Computed values

rhombohedral Bi<sub>2</sub>Se<sub>3</sub> (space group R-3m), In at the Bi position (InBi) by r²SCAN+rVV10 → distance from the In atom to its nearest neighbour, Se (charge 0) 2.73 Å, displacement of the In atom from the lattice site (charge 0) 0.08 Å